Calculated properties

Within DFT (r2SCAN), SrAgVTe₃ (P2₁/m) is found to have a volume of 28.1 Å³/atom.

Sb4SiS8 (F-43m) was studied in DFT (r2SCAN), where its volume equals 25.8 Å³/atom.

Cs₄MgAsP (R3m) was studied in DFT (r2SCAN), where its volume equals 47.8 Å³/atom.

PdPtSi₄ (Fdd2) was studied in GAM (remark: doubtful: it relaxed to a cell whose proportions differ from the given one's by over 8%), where its volume equals 15.2 Å³/atom.